Computed values

Within DFT (LDA), V_{S}× (site 3 of 3) in ordered In₀.₅Ga₀.₅S₀.₃₇₅Se₀.₆₂₅ [P3m1] (48-atom host supercell, chemical potentials taken from the elemental phases) (remark: doubtful: it includes the strain energy of another functional's geometry) is found to have an energy of formation of 2.78 eV.
Within HSE06+D3(BJ), a neutral S vacancy (site 3 of 3) in Hf4S3Se3Te2 [P1] (24-atom cell, from the pure elements) (remark: doubtful: it includes the strain energy of another functional's geometry) is found to have an energy of formation of 5.10 eV.